With r2SCAN+rVV10, we obtain for the (001) face of bismuth telluride bromide (BiTeBr) (space group Pmmn) a surface energy of 0.12 J/m².
With Boltzmann equation in the hybrid HSE06, with Hg's mass set to 112.4, we obtain for ordered HgSe0.25S0.75 (space group R3m) (temperature: 300, mass of: Hg, mass: 112.4) (remark: without scattering by electrons; metallic, and in good metals electrons carry most of the heat; the lattice part leaves out scattering by electrons, so may be too high) a lattice thermal conductivity along b at 300 K by the Boltzmann equation in HSE06, with one element's mass changed of 1.49 W/(m K) and a lattice thermal conductivity along c at 300 K by the Boltzmann equation in HSE06, with one element's mass changed of 1.66 W/(m K).